Simulation summary

Within r2SCAN-L, a molybdenum-on-zirconium substitution (8-fold site) in Zr5Ge4 (P63/mcm, hexagonal) (1 in 20) (remark: doubtful: it includes the strain energy of another functional's geometry) is found to have a ΔE_sub of 0.98 eV.
Within MACE-MPA-0 (machine-learned potential), a nickel-on-cobalt substitution in CoFe5Mn2 (I4/mmm, tetragonal) (1 in 4) is found to have a ΔE_sub of 0.12 eV.
A silver-on-magnesium substitution in In2Mg (I4/mmm, tetragonal) (1 in 9) was studied in PET-OMat-S (machine-learned potential), where its ΔE_sub equals 0.18 eV.
Within hybrid DFT (HSE06), an antimony-on-selenium substitution in Co3Se4 (I41/amd, tetragonal) (1 in 16) (remark: doubtful: it includes the strain energy of another functional's geometry) is found to have a ΔE_sub of 0.70 eV.
A nickel-on-phosphorus substitution in Ag3PSe4 (Pmn21, orthorhombic) (1 in 4) was studied in DFT (r2SCAN), where its ΔE_sub equals 1.21 eV.
A hafnium-on-gadolinium substitution in SnGd2S5 (Pbam, orthorhombic) (1 in 8) was studied in DFT-PBEsol, where its ΔE_sub equals 1.57 eV.
Within vdW-DF2, a cadmium-on-selenium substitution (site 1 of 2) in epsilon-InSe (1 in 16) (remark: doubtful) is found to have a ΔE_sub of 1.69 eV.
A niobium-on-molybdenum substitution in MoWTi2C3 (P1, triclinic) (1 in 4) was studied in r2SCAN+SOC (remark: doubtful: it includes the strain energy of another functional's geometry), where its ΔE_sub equals -0.68 eV.
A chromium-on-tantalum substitution in MAX-phase GaTa2C (1 in 16) was studied in hybrid DFT (HSE06), where its ΔE_sub equals 2.52 eV.
Rh substituting for Ga in wurtzite GaN (P63mc) (1 in 18) was studied in r2SCAN+rVV10, where its ΔE_sub equals 5.01 eV.
Within DFT-PBEsol, a bismuth-on-tellurium substitution (site 2 of 2) in RbTe (P-62m, hexagonal) (1 in 18) is found to have a ΔE_sub of 1.36 eV.
A gallium-on-zinc substitution (8-fold site) in Zn3AuIr2 (C2/m, monoclinic) (1 in 12) was studied in DFT-PBEsol, where its ΔE_sub equals -0.34 eV.
Within DFT-PBEsol, a silicon-on-phosphorus substitution (site 3 of 6) in Al2In5NP6 (P1, triclinic) (1 in 12) is found to have a ΔE_sub of 2.18 eV.
Within DFT-PBEsol, Co substituting for Al in MoSi2-type Au2Al (I4/mmm) (1 in 9) is found to have a ΔE_sub of 1.67 eV.
Within rMS-RPBEl, a carbon-on-silicon substitution in wurtzite-stannite ZnCu2SiS4 (1 in 4) (remark: doubtful: it includes the strain energy of another functional's geometry) is found to have a ΔE_sub of 3.96 eV.
Within DFT (r2SCAN), a carbon-on-oxygen substitution in Cu7SrO12 (Im-3, cubic) (1 in 24) (remark: doubtful) is found to have a ΔE_sub of 2.43 eV.